Computed values

YTlGeI6 in P312 | SevenNet-l3i5 (machine-learned potential) | ΔEf -1.01 eV/atom
TlMgScCl6 in P312, #149 | DFT (r2SCAN) | volume per atom 28.8 A^3/atom
W5Al in P4/mmm, #123, lattice fixed to that of Cr5Al | hybrid DFT (HSE06) | computed band-gap energy 0.00 eV
Sr2TlGa3P4 in Cm, #8 | PET-MAD-S 1.6 (machine-learned potential) | bulk modulus K 57 GPa
Rb3GaH6 in Fm-3m, #225 | DFT (PBEsol) | softest optical mode frequency at q = 0 (negative if unstable) -205.1 cm⁻¹ | mean clamped-ion dielectric constant 3.682 | orientationally averaged refractive index in the long-wavelength limit 1.919 | birefringence Δn (ne − no) 0.000
AgAuSn8 in C222 | hybrid DFT (HSE06) | volume per atom 25.5 A^3/atom
Ta2NbW5 in Pmm2 | hybrid DFT (HSE06) | density of states within about 0.2 eV of the Fermi energy 0.611 states/eV per atom
IrPtGe in F-43m | WC | density of states within about 0.2 eV of the Fermi energy 0.318 states/eV per atom | average Fermi velocity 9.773 10⁵ m/s
Ga2BNAs2 in Cm, #8 | DFT (r2SCAN) | a-axis length 6.108 Å | unit-cell parameter b 3.513 Å | length of lattice vector c 8.792 Å | volumetric mass density 5.530 g/cm³ | mean NN distance 2.042 Å | average distance between B and its 4 nearest neighbours 2.120 Å
PtAg3 in Pm-3m, #221, uniaxial strain ε = +3% along [111] | hybrid DFT (HSE06) | volume per atom 17.1 A^3/atom
B7PSb6 in I-4m2, #119 | r²SCAN+SOC | volume per atom 17.1 A^3/atom
MgSnCu4 in F-43m | HISS | volume per atom 14.6 A^3/atom